Calculated properties

the first transition state in the aqueous cleavage of the Ge-Si bond of Ge(SiH3)(OH)2-SiH3 (a cluster model of SiGe) by HF, 4 further explicit waters, etchant at 1 mol/L, direct path with no adduct; at this point: Ge-F forms and Ge-Si breaks by ωB97M-V/SMD//B3LYP-D4 => Ge-Si Wiberg bond order (bond to the leaving group) 0.08, intrinsic atomic orbital charge on the central Ge 1.34 e, intrinsic atomic orbital charge on the leaving Si -0.27 e, Ge-F Wiberg bond order (forming bond) 0.57
second transition state in the aqueous oxidation of the Ge-Si bond of Ge(OH)-Si at a corner of a ten-atom cage cut from silicon and capped with H, as on a (111) face, with Si elsewhere (a cluster model of SiGe) by H2O2, 3 further explicit waters, etchant at 1 mol/L, multistep oxidation; at this point: Ge-Si breaks by ωB97M-V/SMD//B3LYP-D4 => Ge-Si Wiberg bond order (bond to the leaving group) 0.29, intrinsic atomic orbital charge on the central Ge 0.03 e, intrinsic atomic orbital charge on the leaving Si 0.72 e
intermediate formed during Ge–Si scission of GeH2(SiH3)-SiH3 (SiGe model cluster) by OH⁻ in water, 1 further explicit water, etchant at 1 mol/L, direct path with no adduct; at this point: with the bond broken and a new group on the center by ωB97M-V/SMD//B3LYP-D4 => Ge-Si Wiberg bond order (bond to the leaving group) 0.03, intrinsic atomic orbital charge on the central Ge 0.63 e, intrinsic atomic orbital charge on the leaving Si -0.29 e, Ge-O Wiberg bond order (new bond) 0.73
transition state in the aqueous oxidation of the Ge-Si bond of GeH2(SiH3)-SiH3 (a cluster model of SiGe) by H2O2 with HCl, 3 further explicit waters, etchant at 1 mol/L, its parts already together, one-step oxidation; at this point: Ge-O forms, Si-O forms, Ge-Si breaks, O-O breaks and 2 H transfers by ωB97M-V/SMD//B3LYP-D4 => Ge-Si Wiberg bond order (bond to the leaving group) 0.81, intrinsic atomic orbital charge on the central Ge 0.02 e, intrinsic atomic orbital charge on the leaving Si 0.61 e, Ge-O Wiberg bond order (forming bond) 0.12
the second intermediate in the aqueous cleavage of the Ge-Si bond of GeH2F-SiH3 (a cluster model of SiGe) by HF2⁻, 3 further explicit waters, etchant at 1 mol/L, associative path; at this point: with the bond broken and a new group on the center by ωB97M-V/SMD//B3LYP-D4 => Ge-Si Wiberg bond order (bond to the leaving group) 0.08, intrinsic atomic orbital charge on the central Ge 1.26 e, intrinsic atomic orbital charge on the leaving Si -0.23 e
first intermediate in the cleavage of the Ge–Si bond of the SiGe cluster model GeH2F-SiH3 by OH⁻ in water, 3 further explicit waters, etchant at 1 mol/L, associative path; at this point: adduct by ωB97M-V/SMD//B3LYP-D4 => Ge-Si Wiberg bond order (bond to the leaving group) 0.97, intrinsic atomic orbital charge on the central Ge 0.67 e, intrinsic atomic orbital charge on the leaving Si 0.40 e, Ge-O Wiberg bond order (new bond) 0.54
transition state in the aqueous cleavage of the Ge-Si bond of GeH2(SiH3)-SiH3 (a cluster model of SiGe) by HF, 2 further explicit waters, etchant at 1 mol/L, direct path with no adduct; at this point: Ge-F forms, Ge-Si breaks and 3 H transfers by ωB97M-V/SMD//B3LYP-D4 => Ge-Si Wiberg bond order (bond to the leaving group) 0.25, intrinsic atomic orbital charge on the central Ge 0.60 e, intrinsic atomic orbital charge on the leaving Si -0.10 e, Ge-F Wiberg bond order (forming bond) 0.48
third transition state in the aqueous oxidation of the Ge-Si bond of Ge(OH)2-Si on an edge of a ten-atom cage cut from silicon and capped with H, as on a (100) face, with Si elsewhere (a cluster model of SiGe) by H2O2, 3 further explicit waters, etchant at 1 mol/L, multistep oxidation; at this point: Ge-O forms, O-O breaks and 2 H transfers by ωB97M-V/SMD//B3LYP-D4 => Ge-Si Wiberg bond order (bond to the leaving group) 0.28, intrinsic atomic orbital charge on the central Ge 0.61 e, intrinsic atomic orbital charge on the leaving Si 0.58 e, Ge-O Wiberg bond order (forming bond) 0.18
first transition state in the aqueous oxidation of the Ge-Si bond of Ge(OH)3-SiH3 (a cluster model of SiGe) by ClO⁻, 3 further explicit waters, etchant at 1 mol/L, multistep oxidation; at this point: Si-O forms by ωB97M-V/SMD//B3LYP-D4 => Ge-Si Wiberg bond order (bond to the leaving group) 0.87, intrinsic atomic orbital charge on the central Ge 1.30 e, intrinsic atomic orbital charge on the leaving Si 0.45 e